First-principles data

Compound & Space group & Case & Theory & Remark & Result & experimental value \\
\hline
indium phosphate & I41/amd, tetragonal & neutral In vacancy (V_In), 36-atom host supercell & r2SCAN meta-GGA & - & computed widest gap near the Fermi level 3.201 eV; computed gap between filled and empty levels 0.000 eV & undoped InPO4 (orthorhombic, Cmcm): band gap = 4.5 eV \\
Mg2Au9 & P-1 & neutral Au vacancy (site 1 of 5), 33-atom cell & r2SCAN+SOC & - & density of states within about 0.4 eV of the Fermi level 0.268 states/eV per atom & - \\
In4Ga4Se7Te & P1, triclinic & neutral In vacancy (V_In) (site 2 of 4), relative to the pure elements, supercell of 32 atoms & DFT-LDA & doubtful: it includes the strain energy of another functional's geometry & formation energy 2.90 eV & - \\
Pb2Bi2AsPO10 & P1, triclinic & - & DFT (PBEsol) & - & electron effective mass 0.62 m_e & - \\
MgZrAg & P4/nmm, tetragonal & (100) face, 11.5 Å thick film & rMS-RPBEl & - & density of states within about 0.2 eV of the Fermi level 0.621 states/eV per atom & - \\
AlB2-type BaGa2 & - & (11-20) face, 4.4 Å thick film & TM & doubtful & density of states within about 0.2 eV of the Fermi level 0.514 states/eV per atom & - \\
K2CdGeSe4 & - & (100) film, about 8 Å thick (on the ordered crystal's own axes), with Te for the outermost Se & DFT (PBEsol) & - & ionization potential 5.20 eV & - \\
HfZr2C3 & I4/mmm & - & HSE06 hybrid DFT & - & computed band gap 0.00 eV & - \\